First-principles data

Crystal	Space group	Case	Functional	Remark	Result
RuV₂	-	thin film exposing the (0001) face, approximately 13 Å thick, {111} in cubic notation, with chromium replacing the outermost vanadium	HSE06 hybrid DFT	-	calculated band gap 0.0 eV
AlPt₄Sc₂Ge	Amm2	(010) surface plane, 7.0-Å-thick slab	r2SCAN meta-GGA	-	mean distance to the nearest neighbour 2.544 Å; distance between the film's outermost nuclei 5.741 Å; shortest distance between two atoms 2.424 Å
ZrTi3Au4	P4mm	Hf substituting for Zr, 1 in 4	WC	-	density of states within about 0.4 eV of the Fermi level 0.610 states/eV per atom
W₃Nb₂Ta	P2/m	-	r2SCAN meta-GGA	-	lattice constant a 2.788 Å; lattice constant b 4.565 Å; lattice constant c 7.914 Å; density 15.14 g/cm³; mean distance to the nearest neighbour 2.788 Å; mean distance from W to its 8 nearest neighbours 2.794 Å
wolframite-type scandium niobate	-	(110) surface plane, 3.7-Å-thick slab	GAM	-	ionization potential 6.9 eV
manganese(II) selenide (MnSe)	P4/nmm	bismuth atom occupying a selenium lattice site, 1 of 16 replaced	r2SCAN meta-GGA	doubtful	net spin moment of the cell 0.500 μB; largest spin moment on one atom 4.220 μB
niobium monoxide (NbO)	Pm-3m	tungsten atom occupying a niobium lattice site, dopant: W, 16.7%	PBEsol+DMFT	-	largest lasting moment of a d shell in the paramagnet 0.152 μB; largest instantaneous moment of a d shell 1.607 μB
PdRh₄	-	thin film exposing the (001) face, approximately 14 Å thick, {110} in cubic notation, with platinum replacing the outermost rhodium	optB88-vdW	-	work function 5.4 eV
MnRuIrGe	F-43m	-	PBEsol+SOC	-	net moment 1.0 μB per atom
Ga₃NiPt₄Y₂	C222	aluminum atom occupying a gallium lattice site (8-fold site), 1 of 9 replaced	HSE06 hybrid DFT	-	density of states within about 0.4 eV of the Fermi level 0.390 states/eV per atom
ZrHf₅S₃	R3	-	PET-MAD-S 1.6 (machine-learned potential)	-	energy of formation -1.2 eV per atom
ScGeO	P4/nmm	(100) surface plane, 3.7-Å-thick slab	MACE-MPA-0 (machine-learned potential)	-	surface energy 0.6 J/m²
CuInTe2	I-42d	Mn substituting for In, 25% Mn	r2SCAN meta-GGA	doubtful: the moment doesn't fit the electron count, so bands are partly filled on this k-mesh	net spin moment of the cell 4.108 μB; largest spin moment on one atom 4.389 μB
BiIrTe	P2₁3	neutral tellurium vacancy, 48-atom simulation cell	HSE06 hybrid DFT	-	calculated widest gap near the Fermi level 0.510 eV; calculated gap between filled and empty levels 0.510 eV
TaRu2In	P4/mmm	Cd substituting for In, 1 in 8	r2SCAN meta-GGA	-	lattice constant a 3.176 Å; lattice constant c 6.369 Å; mean distance from the doped site to its 14 nearest neighbours 2.975 Å; change in volume per atom -0.119 %
NiAuSb	F-43m	(110) surface plane, 10.6-Å-thick slab	HISS+SOC	doubtful: it includes the strain energy of another functional's geometry	surface energy 1.0 J/m²